Computed values

compound, space group, case, functional, formation energy E_f [eV]
Y5RuIn4, P4/mmm, "neutral Ru vacancy, 40-atom cell, from the pure elements", r²SCAN, 1.1